With optB88-vdW//rev-vdW-DF2, we obtain for Cp adsorbed on Ni/Si-terminated NiSi(010) (axes b < a < c) (remark: the same calculation in rev-vdW-DF2 missed its lab check) a formation energy w.r.t. CH₄(g) + H₂(g) of 4.25 eV. With DFT-PBEsol, we obtain for Al_Ni-V_Ni pair in Al₃Ni in No. 62 (remark: the same calculation in r2SCAN missed its lab check on diffusion in compounds) an effective energy of formation of the defect at 300 °C, stoichiometric crystal of 2.57 eV. With r²SCAN+rVV10, we obtain for a free-standing rhombohedral (R3) HfO₂(111) slab with 8 cation layers (indexed to lattice parameters 5.1, 5.1 and 5.1 Å, clean slab, sides designated by its bulk-truncated polarization) (remark: not checked against measurements; the film left that phase as it relaxed, and what it became depends on the search) a d_1,2 (cation layers numbered from the P+ surface) of 2.973 Å, a d_2,3 (cation layers numbered from the P+ surface) of 2.986 Å, a d_3,4 (cation layers numbered from the P+ surface) of 2.986 Å, a d_4,5 (cation layers numbered from the P+ surface) of 2.987 Å, a d_5,6 (cation layers numbered from the P+ surface) of 2.987 Å and a d_6,7 (cation layers numbered from the P+ surface) of 2.987 Å. With DFT-PBEsol, we obtain for polar orthorhombic (Pca21) HfO2 with uncompensated vacancies on 1.56% of the O sites ((111) film at 0% biaxial strain, Hf32O63 cell) (remark: not checked against measurements) an a-axis length of 5.225 Å, a unit-cell parameter b of 5.017 Å and a lattice constant c of 5.034 Å. Calculations on the cleavage of the Si–O bond by H₃PO₄ in water for the Si(OSiH₃)₂Cl-OSiH₃ cluster model of SiO₂ (plus 3 explicit H2O, etchant conc. 1 M, proceeding associatively) with ωB97M-V/SMD//B3LYP-D4 (remark: this method missed its lab check) yield a Gibbs energy change ΔG for forming the prereaction complex from the separated reactants at 25 °C of 35.0 kJ mol⁻¹, a Gibbs energy of activation Δ‡G for TS1 measured from the isolated reactants (formation of the Si-O bond, 25 °C) of 52.4 kJ mol⁻¹, a ΔG of the adduct intermediate with respect to the separate reactants at 25 °C of 43.6 kJ mol⁻¹, a Gibbs energy of the Si–O cleavage/H-transfer transition state TS2 at 25 °C relative to the reactants at infinite separation of 79.3 kJ mol⁻¹ and a free energy of the product complex with respect to the isolated reactants at 25 °C of 49.1 kJ mol⁻¹. With harmonic transition-state theory on rev-vdW-DF2, we obtain for the fragmentation of surface-bound Mo(HBr)N into surface-bound MoN and HBr on the (001) face of beta-Mo₂N terminated by molybdenum and nitrogen (remark: this method missed its lab check on barriers) a log₁₀ of the forward rate constant k_f (s⁻¹) at 200 °C of 10.1, a log₁₀ of the forward rate constant k_f (s⁻¹) at 300 °C of 10.5, a log₁₀ of the forward rate constant k_f (s⁻¹) at 400 °C of 10.8 and a log10 of the reverse reaction rate per site in s⁻¹ at unit coverages and 300 °C of 12.3. With r²SCAN ΔSCF, we obtain for an O atom (neighbours Zn at 2.03 Å (which has 4 O), In at 2.14 Å (5 O), In at 2.16 Å (5 O), In at 2.20 Å (6 O)) in InGaZnO₄ quenched into the amorphous state at 3 K ps⁻¹ (sample 2, generated by quenching, no defect introduced) (remark: not checked against measurements; a learned potential made the glass) a ΔBE(O 1s) relative to the O mean in the defect-free film of 0.51 eV. Calculations on Li and In co-doped wurtzite ZnO (8.33% and 8.33% of cation sites, respectively) (stress-free, one Zn₄₀Li₄In₄O₄₈ SQS, homogeneous ferroelectric reversal along the path through the layered-hexagonal nonpolar reference) with DFT-PBEsol (remark: the same calculation in r2SCAN+rVV10 missed its lab check; real films switch at far lower fields) yield an E_c (intrinsic, max. path slope, forward) of 13.2 MV/cm and a backward-switching intrinsic E_c, from the steepest gradient of the energy–polarization path of 11.9 MV/cm. Calculations on Cr_Nb in ferroelectric lithium niobate (best-case growth conditions for incorporation, μ_Cr = -4.53 eV and μ_Nb = -7.66 eV with the elemental standard states as zero) with r²SCAN with HSE06 band edges (remark: not checked against measurements) yield a defect formation energy at the valence band maximum (q = +1) of -0.93 eV, a defect formation energy at the valence band maximum (q = 0) of 1.44 eV, a defect formation energy at the valence band maximum (q = -1) of 3.94 eV, a defect formation energy at the valence band maximum (q = -2) of 6.62 eV and a formation energy for E_F in the middle of the band gap of 1.42 eV. With DFT (LDA), we obtain for P21/c HfO₂ with 25% of the cations replaced by Sn (zero stress, one Hf₂₄Sn₈O₆₄ special quasirandom structure (SQS)) (remark: not checked against measurements) an E − E_Pca2_1 of -33.2 meV per formula unit. With DFT-r2SCAN, we obtain for cleavage through a sheet of interstitial H in the (111) plane of Ge in Fd-3m (7.16 H per nm² or 1 per primitive cell of the plane, neutral cell, cut between atomic planes 2.46 Å apart, with H in the crystal before cleaving) (remark: the guests' form in the crystal is probably only metastable) a partial charge on hydrogen from Bader analysis of -0.24 e, a shortest hydrogen-germanium distance of 1.79 Å and an elongation along the sheet normal of 1.09 Å. Calculations on Si-O bond breaking by acid hydrolysis (H₃O⁺, aqueous) in the Si(OH)₃-OSi(OH)₃ cluster model of SiO₂ (plus 3 explicit H2O, etchant conc. 1 M, proceeding associatively) with r²SCAN-D4/SMD//B3LYP-D4 (remark: this method missed its lab check; probably too high, as the hydronium must stay beside the bond) yield a Gibbs energy change ΔG for forming the prereaction complex from the separated reactants at 25 °C of 14.8 kJ mol⁻¹, a first transition-state free energy with respect to infinitely separated reactants (silicon–oxygen bond formation and hydrogen transfer, 25 °C) of 83.6 kJ mol⁻¹, a ΔG of the adduct intermediate with respect to the separate reactants at 25 °C of 79.0 kJ mol⁻¹, a Gibbs energy of the Si–O cleavage/H-transfer transition state TS2 at 25 °C relative to the reactants at infinite separation of 80.1 kJ mol⁻¹ and a free energy of the product complex with respect to the isolated reactants at 25 °C of 38.4 kJ mol⁻¹.